{"formula": "(11-21) twin boundary of MoP with the WC structure", "xc": "r2SCAN meta-GGA", "nearest-neighbour Mo–Mo spacing (minimum) [Å]": 3.00, "shortest Mo–P interatomic distance [Å]": 2.41, "nearest-neighbour P–P spacing (minimum) [Å]": 2.47}
{"formula": "molybdenum", "sg": "#229", "case": "under (123)[11-1] shear, all other stress components relaxed", "xc": "r2SCAN meta-GGA", "shortest Mo–Mo bond length at peak stress among bonds present in the unstrained crystal [Å]": 2.65, "longest Mo–Mo bond length at peak stress (bonds as defined in the unstrained crystal) [Å]": 3.43}
{"formula": "Σ13 (510)[001] symmetric tilt grain boundary in C11b MoSi2", "xc": "r2SCAN meta-GGA", "nearest-neighbour Mo–Mo spacing (minimum) [Å]": 3.02, "shortest Mo–Si interatomic distance [Å]": 2.43, "nearest-neighbour Si–Si spacing (minimum) [Å]": 2.45}
{"formula": "MoP4", "sg": "C2/c", "xc": "rev-vdW-DF2", "shortest Mo-Mo interatomic distance [Å]": 3.204, "minimum Mo-P distance [Å]": 2.392, "shortest P-P interatomic distance [Å]": 2.210}